First-principles data

* Y2GeBr2 [No. 12]: rVV10 maximum phonon frequency at Γ (simulation cell) 216.4 cm⁻¹
* BaSr5Ga6 [Cm]: r2SCAN meta-GGA maximum phonon frequency at Γ (simulation cell) 224.3 cm⁻¹, ΔE_mix vs. R-3m BaGa and R-3m SrGa 3.112 meV/atom
* GaIn2B2N5 [Cm]: r2SCAN meta-GGA maximum phonon frequency at Γ (simulation cell) 938.7 cm⁻¹
* Al3GaP2NAs [No. 6]: PET-OMAD-S (machine-learned potential) maximum phonon frequency at Γ (simulation cell) 603.1 cm⁻¹, ΔE_mix vs. Pm GaAl3N3As and Pm GaAl3P3As 99.26 meV/atom
* Cd2Si2PSbAs2 [No. 5]: DFT-LDA maximum phonon frequency at Γ (simulation cell) 452.4 cm⁻¹
* dititanium carbide [No. 164]: SevenNet-0 (machine-learned potential) maximum phonon frequency at Γ (simulation cell) 627.1 cm⁻¹
* InMgBr3 [No. 221]: r2SCAN meta-GGA maximum phonon frequency at Γ (simulation cell) 257.5 cm⁻¹
* AlPd [No. 166]: EAM (force field) maximum phonon frequency at Γ (simulation cell) 236.3 cm⁻¹
* aluminium monotelluride [No. 12]: r2SCAN+D3(BJ) maximum phonon frequency at Γ (simulation cell) 443.3 cm⁻¹
* GaIn2PSb2 [No. 8]: PET-OMat-S (machine-learned potential) maximum phonon frequency at Γ (simulation cell) 314.8 cm⁻¹
* CaFCl [No. 166]: HSE06+D3(BJ) maximum phonon frequency at Γ (simulation cell) 356.5 cm⁻¹
* Na2HOCl [No. 11]: r2SCAN meta-GGA maximum phonon frequency at Γ (simulation cell) 3779 cm⁻¹
* PdCd3 [Fmmm]: PET-MAD-S 1.6 (machine-learned potential) maximum phonon frequency at Γ (simulation cell) 169.1 cm⁻¹
* WHgZnO4 [No. 9]: HSE06 hybrid DFT maximum phonon frequency at Γ (simulation cell) 937.9 cm⁻¹, ΔE_mix vs. C2/c Zn2WO4 and C2/c Hg2WO4 -98.94 meV/atom
* rock-salt ScP [Fm-3m]: r2SCAN meta-GGA maximum phonon frequency at Γ (simulation cell) 321.6 cm⁻¹
* ZnInAlSe3S [P1]: HSE06 hybrid DFT maximum phonon frequency at Γ (simulation cell) 422.3 cm⁻¹, ΔE_mix vs. I-4 ZnInAlS4 and I-4 ZnInAlSe4 3.082 meV/atom
* AsP7 [No. 1]: rVV10 maximum phonon frequency at Γ (simulation cell) 438.0 cm⁻¹, enthalpy of mixing ΔH_mix with respect to pure Cmce phosphorus and Cmce arsenic 13.95 meV/atom
* AuPbBi [F-43m]: DFT (PBEsol) maximum phonon frequency at Γ (simulation cell) 102.8 cm⁻¹
* Ca3VO4 [Cmmm]: r2SCAN meta-GGA (remark: not the ground state) maximum phonon frequency at Γ (simulation cell) 514.6 cm⁻¹, maximum local spin moment 2.430 μ_B
* NbVAu2Al2 [C2/m]: MACE-MPA-0 (machine-learned potential) maximum phonon frequency at Γ (simulation cell) 265.5 cm⁻¹, ΔE_mix vs. P63/mmc NbAuAl and P63/mmc VAuAl -10.44 meV/atom
* AlLaSeS [No. 6]: HSE06 hybrid DFT maximum phonon frequency at Γ (simulation cell) 399.2 cm⁻¹
* PbLiNaGeS4 [No. 82]: PET-OMat-S (machine-learned potential) maximum phonon frequency at Γ (simulation cell) 381.3 cm⁻¹
* Na2MnSnS4 [I-4], on the lattice of Na2MnSnSe4: r2SCAN meta-GGA maximum phonon frequency at Γ (simulation cell) 335.5 cm⁻¹, maximum local spin moment 4.429 μ_B
* germanium(IV) selenide [No. 60]: MACE-MPA-0 (machine-learned potential) (remark: doubtful: it relaxed to a cell whose proportions differ from the given one's by over 8%) maximum phonon frequency at Γ (simulation cell) 202.7 cm⁻¹